Calculated properties

With r2SCAN+rVV10, we obtain for LiSc6RuI12 (R-3) a maximum magnetic moment on an individual atom of 0.25 μ_B and a μ_0M_s of 0.00 T. Calculations on MgPd2Sn (I4/mmm) with r2SCAN yield a shear modulus of 40 GPa and a modulus of elasticity in tension of 109 GPa. Calculations on Cr2Mo3O12 (Pbcn) with r2SCAN yield a mass per unit volume of 4.35 g cm⁻³, a decomposition energy ΔEd (compound minus competing phases) of 45 meV per atom and a crystal binding energy relative to isolated atoms of 5.57 eV atom⁻¹. With HSE06+D3, we obtain for HgZn(SH)SCl (P21/m) a magnetic moment of 0.00 μB per atom. Calculations on Mg2Al2Te2SeS2 (P-3m1) with r2SCAN+rVV10 yield a mass per unit volume of 3.74 g cm⁻³, a decomposition energy ΔEd (compound minus competing phases) of 12 meV per atom and a crystal binding energy relative to isolated atoms of 3.91 eV atom⁻¹. Calculations on the (211) surface of Mg4W13Ru12 (I-43m) with r2SCAN yield an E_surf of 2.77 J/m². Calculations on LuScO3 (P63cm) (ion: Cu, by: interstitial, directions: 1) with a search for hops corrected in HSE06 (with a learned potential, which alone relaxed some or all structures) yield a lowest barrier to long-range interstitial Cu migration with the HSE06 hybrid functional of 0.69 eV. With derived from a search for surface states (r2SCAN), we obtain for BeSi4O9 (C2) a semi-local surface gap normalised to the bulk value, Eg,surf/Eg,bulk of 98 %. With r2SCAN, we obtain for La2O2(O2) (C2/m) a mass per unit volume of 6.10 g cm⁻³, a decomposition energy ΔEd (compound minus competing phases) of -67 meV per atom and a crystal binding energy relative to isolated atoms of 6.35 eV atom⁻¹. With r2SCAN, we obtain for BaPdS (Immm) an enthalpy of formation of -1.34 eV atom⁻¹. Calculations on Ac3VO7 (P63) with HSE06 yield a theoretical min. direct gap of 4.33 eV and a theoretical Eg^SOC of 4.15 eV. With r2SCAN, we obtain for Ni21In2P6 (Fm-3m) a magnetic moment of 0.00 μB per atom. Calculations on CdTiO3 (R3c) with r2SCAN yield a magnetic moment of 0.00 μB per atom. With r2SCAN, harmonic, we obtain for NdPaO4 (I41/amd) a lowest zone-centre optical mode frequency calculated with r2SCAN (negative if imaginary) of 95 1/cm, a largest vibrational wavenumber at the Brillouin-zone centre (r2SCAN, LO shift omitted) of 638 1/cm, a lowest phonon frequency at cell-doubling wave vectors from r2SCAN (negative values denote imaginary modes) of 66 1/cm, a wavenumber of the largest imaginary mode at the r²SCAN level (written as negative, 0 if absent) of 0 1/cm, a highest r2SCAN phonon frequency of 638 1/cm and an average phonon frequency ⟨ω⟩ calculated with r2SCAN of 315 1/cm. With r2SCAN, we obtain for the (110) surface of CaCoSi2 (Pbcm) (nonmagnetic calculation) a work function φ of 2.66 eV. With r2SCAN, we obtain for YScSeS2 (Pnma) a theoretical min. direct gap of 1.92 eV.